{"formula": "amorphous Si3N4 with 4.3 NH2 and 4.3 NH per nm²", "case": "bis(ethylbenzene)molybdenum adsorbed on a full inhibitor layer of butanal (bound by butanal → C4H8O*; 0.9 per nm²), 1.16 nm² cell", "xc": "transition-state theory on r²SCAN+rVV10", "remark": "not checked against measurements; crowded by its periodic images; one patch of a glass that a learned potential made; the slab has a lower form; with estimated vibrations", "Arrhenius activation energy of molecular desorption (250 °C) [eV]": 1.00, "log10 of the prefactor of molecular desorption in s⁻¹ (250 °C)": 18.4, "log10 of the rate constant of molecular desorption in s⁻¹ (150 °C)": 6.5, "log10 of the rate constant of molecular desorption in s⁻¹ (250 °C)": 8.8, "log10 of the rate constant of molecular desorption in s⁻¹ (350 °C)": 10.3}
{"formula": "amorphous HfO2 with 6.7 OH per nm²", "case": "H2O adsorbed on a full inhibitor layer of acetylacetone (enol) (bound by Hacac + OH* → C5H7O2* + H2O; 3.3 per nm²), 1.19 nm² cell", "xc": "transition-state theory on ωB97M-V//r²SCAN+rVV10", "remark": "r2SCAN+rVV10 missed its lab check on layers' densities and losses; one patch of a glass that a learned potential made", "Arrhenius activation energy of molecular desorption (250 °C) [eV]": 0.80, "log10 of the rate constant of molecular desorption in s⁻¹ (150 °C)": 6.5, "log10 of the rate constant of molecular desorption in s⁻¹ (250 °C)": 8.4, "log10 of the rate constant of molecular desorption in s⁻¹ (350 °C)": 9.6, "log10 of the rate constant of molecular desorption in s⁻¹ (450 °C)": 10.5}